DFT results

Crystal & Symmetry & System & Functional & net spin within the atom's Voronoi cell [electrons] \\
\hline
monoclinic HfO$_2$ & P2$_1$/c, monoclinic & pair made of La incorporated on the Hf sublattice and C incorporated on the O sublattice, charge +2, spin 1/2, on the O site with 3 Hf at a mean 2.08 Å, about C1 symmetry, nucleus: Hf with 7 O at 2.02 to 2.27 Å, 3.21 Å from the atom with the most spin & r2SCAN on HSE06 geometries & 0.015 \\